With DFT (r2SCAN), we obtain for P on Si's site next to interstitial H in beta-Si3N4 (P63/m) (net spin 1 μB at charge -1 and 0 μB at charge -2) (remark: it has rearranged away from the named sites; one charge is never the lowest (negative U); such energies were too low in their lab check) a classical (Franck-Condon) emission energy for radiative electron capture at charge -1 of 0.27 eV, an E_opt (vertical), electron photoionization to the conduction band from charge -2 of 2.71 eV, a vertical optical emission energy, defect to valence band, charge -2 before capture of 2.28 eV and a vertical hole photoionization energy of the defect in charge state -1 of 4.72 eV.

With hybrid DFT (HSE06), we obtain for a Mo interstitial (Mo_i) in monoclinic HfO2 (P21/c) (net spin moment: 2 μB for charge +2, 1 μB for charge +1, metastable defect configuration for charge +1) (remark: the host also self-traps holes; such energies were too low in their lab check) a vertical optical emission energy, defect to valence band, charge +1 before capture of 2.66 eV and a vertical hole photoionization energy of the defect in charge state +2 of 4.44 eV.